Computed values

When a (1 1 0)-oriented surface of orthorhombic SnAgAu2 (Cmcm) (film thickness 10.2 Å) is calculated with LDA (VWN) (remark: doubtful), the DOS near E_F (about ±0.2 eV) is 0.300 states/eV per atom. We ran GGA-PBEsol on tetragonal TiZrN2 (P4/mmm) and found that its DOS near E_F (about ±0.2 eV) is 0.408 states/eV per atom. When a (10-10)-oriented surface of trigonal Ti3CN2 (P-3m1) (film thickness 5.2 Å) is calculated with LDA, the DOS near E_F (about ±0.2 eV) is 0.501 states/eV per atom. When a (0 0 1)-oriented surface of monoclinic NiRuGe2 (P21/m) (film thickness 6.3 Å) is calculated with r²SCAN, the DOS near E_F (about ±0.2 eV) is 0.464 states/eV per atom. When anti-CdI2-type dititanium oxide (P-3m1) is calculated with GGA-PBEsol, the DOS near E_F (about ±0.2 eV) is 0.367 states/eV per atom and the avg. Fermi velocity v_F is 3.725 10⁵ m/s. We ran PBE+rVV10L on a (0 0 1)-oriented surface of rock-salt hafnium nitride (film thickness 4.5 Å) and found that its DOS near E_F (about ±0.2 eV) is 0.479 states/eV per atom. When a (11-20)-oriented surface of trigonal AgW2 (P-3m1) (film thickness 11.6 Å) is calculated with LDA, the DOS near E_F (about ±0.2 eV) is 0.815 states/eV per atom. We ran GGA-PBE on a (11-20)-oriented surface of hexagonal Cr2CO (P-6m2) (film thickness 6.8 Å) (remark: doubtful) and found that its DOS near E_F (about ±0.2 eV) is 0.937 states/eV per atom. When a (11-20)-oriented surface of rhombohedral cadmium silicon arsenide (R3m) (film thickness 6.1 Å) is calculated with GGA-PBEsol, the DOS near E_F (about ±0.2 eV) is 0.578 states/eV per atom. When a (110)-cut slab of Ag2Sr (around 8 angstroms thick, outermost silver swapped out for lithium) is calculated with GGA-PBE (remark: doubtful), the DOS near E_F (about ±0.2 eV) is 0.570 states/eV per atom. When a (1 0 0)-oriented surface of orthorhombic PtHfGe2 (Pmn21) (film thickness 5.8 Å) is calculated with GGA-PBE (remark: doubtful), the DOS near E_F (about ±0.2 eV) is 0.324 states/eV per atom. We ran LDA on a (110)-cut slab of ZnCu (slab thickness of about 8 Å) and found that its DOS near E_F (about ±0.2 eV) is 0.366 states/eV per atom. We ran r2SCAN+D3(BJ) on a sheet of 1T-TiTe2 (P-3m1) (2 layers) and found that its DOS near E_F (about ±0.2 eV) is 0.395 states/eV per atom. When the (110) surface of TiWSi4 (F222) (6.1 Å film) is calculated with GGA-PBEsol, the DOS near E_F (about ±0.2 eV) is 0.627 states/eV per atom. When the (010) surface of IrPtSi2 (P21/m) (3.6 Å film) is calculated with GGA-PBE, the DOS near E_F (about ±0.2 eV) is 0.527 states/eV per atom. We ran GGA-PBEsol on the (010) surface of Pt2In3Al (Cmmm) (18.8 Å film) and found that its DOS near E_F (about ±0.2 eV) is 0.431 states/eV per atom. We ran GGA-PBEsol on a (1 0 0)-oriented surface of tetragonal FeLiP (P4/nmm) (film thickness 9.2 Å) (remark: doubtful) and found that its DOS near E_F (about ±0.2 eV) is 0.697 states/eV per atom. We ran GGA-PBE on a (0 1 0)-oriented surface of monoclinic W6C5 (C2/m) (film thickness 13.7 Å) and found that its DOS near E_F (about ±0.2 eV) is 0.448 states/eV per atom. We ran GGA-PBE on a (010) film of NiSi (about 8 Å thick, with Pt for the outermost Ni) and found that its DOS near E_F (about ±0.2 eV) is 0.216 states/eV per atom. When a (0 0 1)-oriented surface of monoclinic TiGeSi (P2/c) (film thickness 6.5 Å) is calculated with r²SCAN, the DOS near E_F (about ±0.2 eV) is 0.681 states/eV per atom. We ran rVV10 on a (0001)-oriented surface of hexagonal Ru3W (P63/mmc) (film thickness 8.6 Å) and found that its DOS near E_F (about ±0.2 eV) is 1.040 states/eV per atom. We ran GGA-PBE on a (1 0 0)-oriented surface of monoclinic TiZr2Hf3N6 (C2/m) (film thickness 9.5 Å) and found that its DOS near E_F (about ±0.2 eV) is 0.429 states/eV per atom. We ran GGA-PBE on Fe2CoNi (P4/mmm) and found that its DOS near E_F (about ±0.2 eV) is 1.193 states/eV per atom, its avg. Fermi velocity v_F is 2.575 10⁵ m/s, its spin polarization ratio near the Fermi energy is -73.13 % and its highest spin moment of any atom is 2.816 μB. When a (0 0 1)-oriented surface of monoclinic MoWC (P21/c) (film thickness 12.2 Å) is calculated with GGA-PBE, the DOS near E_F (about ±0.2 eV) is 0.607 states/eV per atom.